Simulation summary

Cu2ZnSnSe3Te [Cm], +2.4% biaxial strain in the (001) plane; WC; density of states within about 0.2 eV of the Fermi energy 0.091 states/eV per atom
PtWGe [P4/nmm, No. 129]; LDA; density of states within about 0.2 eV of the Fermi energy 0.665 states/eV per atom
Al2InPAs2 [Immm, No. 71], on the lattice of GaAl2PAs2; vdW-DF3-opt2; density of states within about 0.2 eV of the Fermi energy 0.363 states/eV per atom
AgIrW2 [Pmmm, No. 47]; r²SCAN; density of states within about 0.2 eV of the Fermi energy 0.517 states/eV per atom; ⟨v_F⟩ 4.803 10⁵ m/s; Drude ħω_p (rms average over x, y and z) 5.557 eV; orientation-averaged ρλ product 10.50 10⁻¹⁶ Ω m²